Calculated properties

tetragonal SrNb4O6 (No. 123), Sc interstitial (Sc_i)
functional: r2SCAN
change in total magnetic moment of the cell on adding one Sc atom: 0.00 μB